DFT results

* BeCdO2 [I-42d], at 4.5 GPa: SOGGA volume per atom 10.0 Å^3/atom
* orthorhombic Y$_2$ScInN$_4$ [Cmmm], (001)-plane biaxial strain: +1.2%: TM volume per atom 13.7 Å^3/atom